According to r2SCAN+U, RbU(SO4)2 (space group P63/mmc) has a band centre from the valence band top (filled shells, U 5f) of -0.14 eV.
According to r2SCAN+rVV10, K2Li2USe4 (space group C2/m) has a band centre from the valence band top (filled shells, Se 4p) of -2.33 eV.
According to r²SCAN, FeBON (space group Pmc21) has a band centre from the valence band top (filled shells, N 2p) of -5.11 eV.
At the r²SCAN level, Ba5Sn2Bi (space group I4/mcm) shows a band centre from the valence band top (filled shells, Bi 6s) of -10.24 eV and a band centre from the valence band top (filled shells, Bi 6p) of -1.77 eV.
At the r2SCAN+rVV10 level, Rb2NpS2Cl2 (space group I4/mmm) shows a band centre from the valence band top (filled shells, S 3p) of -1.84 eV, an electrons per atom (filled shells, Cl 3p) of 5.5 and a band centre from the valence band top (filled shells, Cl 3p) of -3.20 eV.
According to r2SCAN+U+rVV10, Tl2Hg2NiCl8 (space group C2/m) has a band centre from the valence band top (filled shells, Ni 3d) of -3.45 eV, an electrons per atom (filled shells, Cl 3p) of 5.5 and a band centre from the valence band top (filled shells, Cl 3p) of -2.10 eV.
According to r2SCAN+rVV10, Tl3Cd2NpSe6 (space group C2/m) has a band centre from the valence band top (filled shells, Np 5f) of -1.28 eV and a band centre from the valence band top (filled shells, Se 4p) of -2.34 eV.
According to r2SCAN+rVV10, Sr4SbSe2 (space group Cmcm) has a band centre from the valence band top (filled shells, Sb 5s) of -8.68 eV, a band centre from the valence band top (filled shells, Sb 5p) of -1.80 eV and a band centre from the valence band top (filled shells, Se 4p) of -3.63 eV.
At the r²SCAN level, K2Li2US4 (space group C2/m) shows a band centre from the valence band top (filled shells, S 3p) of -2.69 eV.
According to r2SCAN+rVV10, NpO2F2 (space group R-3m) has a band centre from the valence band top (filled shells, F 2p) of -4.02 eV.
At the r2SCAN+rVV10 level, Cs2MnPu2Se6 (space group C2/m) shows a band centre from the valence band top (filled shells, Pu 5f) of -1.44 eV, an electrons per atom (filled shells, Se 4p) of 4.6 and a band centre from the valence band top (filled shells, Se 4p) of -2.13 eV.
At the r2SCAN+rVV10 level, CeHBrCl (space group P63mc) shows a band centre from the valence band top (filled shells, Br 4p) of -3.64 eV, an electrons per atom (filled shells, Cl 3p) of 5.3 and a band centre from the valence band top (filled shells, Cl 3p) of -4.41 eV.
At the r2SCAN+rVV10 level, Ba6IrS2I3 (space group C2/m) shows a band centre from the valence band top (filled shells, I 5p) of -5.22 eV.
At the r2SCAN+U level, MnSbO4 (space group I41md) shows a band centre from the valence band top (filled shells, Mn 3d) of -4.09 eV, a band centre from the valence band top (filled shells, Sb 5s) of -9.61 eV and a band centre from the valence band top (filled shells, Sb 5p) of -6.25 eV.
According to r2SCAN+U+rVV10, Tl2VCl6 (space group I4/mmm) has a band centre from the valence band top (filled shells, Cl 3p) of -2.15 eV.
According to r2SCAN+rVV10, Cs4U3S10 (space group Cmcm) has a band centre from the valence band top (filled shells, S 3p) of -1.84 eV.
At the r²SCAN level, BaSm2FeS5 (space group I4/mcm) shows a band centre from the valence band top (filled shells, S 3p) of -3.31 eV.